{"compound": "wurtzite AlN", "space_group": "P63mc", "system": "Zn on Al's site next to a vacancy of Al, charge 0, spin 1, about Cs symmetry, nucleus: N with 3 Al at 1.88 to 1.90 Å, 3.55 Å from the atom with the most spin, mean of 2 alike", "method": "HSE06", "remark": "the ground state is unsure; may be spin-contaminated", "isotropic ¹⁴N hfcc [MHz]": 12.9, "nitrogen-14 anisotropic hyperfine parameter (A∥ − a)/2 [MHz]": 18.9, "e²Qq/h (¹⁴N) [MHz]": 5.81, "electric field gradient asymmetry parameter": 0.03, "Voronoi spin population of the atom [electrons]": 0.848, "spin-up minus spin-down s occupation in the atom's PAW sphere [electrons]": 0.020}